When yttrium on the hafnium site adjacent to tantalum on the hafnium site in polar orthorhombic HfO2 [No. 29] (charge -1, spin 1/2, about C1 symmetry, nucleus: O with 1 Ta at 2.05 Å and 2 Hf at 2.12 to 2.15 Å, 2.05 Å from the atom with the most spin) is calculated with r2SCAN on HSE06 geometries (remark: the electron may be partly the host's own), the eQV_zz/h at the ¹⁷O nucleus is 2.51 MHz and the spin density integrated over the atom's Voronoi cell is 0.043 electrons.